Computed values

PdAs2O6 in P-31m, no. 162 (under biaxial strain of -0.5% in the (10-10) plane) was studied in PBEsol, where its V/N equals 10.6 Å3/atom. Ca2Au4Zn3Ga in P-4m2 (-4.5% uniaxial strain along [110], other dimensions held) was studied in r2SCAN, where its average distance from each atom to its closest neighbor equals 2.648 Å, its shortest Zn nearest-neighbour distance equals 2.482 Å and its longest Zn bond length in the first coordination shell equals 2.597 Å. C10H7F2N3O in P-1 (at 0.5 GPa) was studied in r2SCAN+rVV10, where its calculated smallest valence-to-conduction band gap at the same k-point equals 3.385 eV. Within r2SCAN, VAu7 in I4/mmm is found to have a magnetic moment per atom of 0.34 μ_B/atom. Within r2SCAN, YTaPb in P4/nmm, no. 129 is found to have a V/N of 24.4 Å3/atom. Within OFR2, Hf2Nb2CN in P3m1, no. 156 is found to have a V/N of 14.6 Å3/atom. Within HSE06, AuAs3O8 in C2/m is found to have a calculated smallest valence-to-conduction band gap at the same k-point of 1.991 eV. Au3RuF7 in Imm2, no. 44 was studied in r2SCAN, where its calculated band gap equals 0.00 eV. Within HSE06, Nd2MnIr4As3 in P-4m2, no. 115 is found to have a V/N of 18.0 Å3/atom. Within SevenNet-l3i5 (machine-learned potential), ScTi2AsO6 in R3, no. 146 (remark: without LO-TO splitting) is found to have a highest phonon wavenumber at q = 0 (without LO–TO splitting) of 628 1/cm. Within r2SCAN, Y3Rh2ZnAu2 in Ama2, no. 40 (sheared by +1.5% between the [100] and [001] axes) is found to have a DOS within ~0.4 eV of E_F of 0.559 states/eV per atom, an E_strain of 0.627 meV per atom and a tangential stress of 0.643 GPa. Within PBEsol, Ag8Ni in I4/mmm, no. 139 (under biaxial strain of +1.5% in the (001) plane) is found to have a calculated band gap of 0.00 eV. Within PBEsol, MnPt3 in P4/mmm, no. 123 (under biaxial strain of +1.6% in the (001) plane) is found to have a magnetic moment per atom of 0.00 μ_B/atom. Measurements on unstrained MnPt3 (Cu3Au type, Pm-3m) find a saturation moment per atom of 1.03 μB (77 K). Within PET-MAD-S 1.6 (machine-learned potential), Cd2Hg2SSe3 in P3m1, no. 156 is found to have a wavenumber of the lowest-lying optical phonon at the Brillouin zone centre (negative if imaginary) of 23.55 1/cm. Within HISS, Mn2FePtNi8 in Cm, no. 8 (+1.6% biaxial strain parallel to (100), zero out-of-plane strain) is found to have a magnetic moment per atom of 1.44 μ_B/atom. Within HSE06, Zn2GePbP4 in I-4 is found to have a calculated smallest valence-to-conduction band gap at the same k-point of 1.273 eV and a directionally averaged hole effective mass (harmonic mean) of 0.174 mₑ. Within LDA, SbSe2 in C2, no. 5 is found to have a directionally averaged hole effective mass (harmonic mean) of 0.227 mₑ. Mg2Zr2Sc in I4/mmm, no. 139 was studied in r2SCAN, where its V/N equals 22.8 Å3/atom. Within HSE06, CoAl2SO8 in Cmmm, no. 65 (under biaxial strain of -1.6% in the (001) plane) is found to have a calculated band gap of 1.78 eV. NbPtCu4 in F-43m was studied in PET-MAD-S 1.6 (machine-learned potential) (remark: without LO-TO splitting), where its highest phonon wavenumber at q = 0 (without LO–TO splitting) equals 383 1/cm. A sheet of NbSe2Cl2 (-1% uniaxial strain in its plane, at right angles to a shortest lattice vector) was studied in HSE12, where its electron affinity (EA) equals 3.63 eV. BiTaO4 in Cmcm was studied in r2SCAN, where its E_f equals -2.24 eV per atom. TaAg2Al5 in I4/mmm, no. 139 was studied in HSE06, where its bulk modulus B_0 equals 99 GPa. Ba2MgS2Br2 in I4/mmm, no. 139 (under biaxial strain of +3.6% in the (001) plane) was studied in WC, where its E_strain equals 19.75 meV per atom and its average in-plane normal stress (+ tensile, − compressive) equals 2.852 GPa.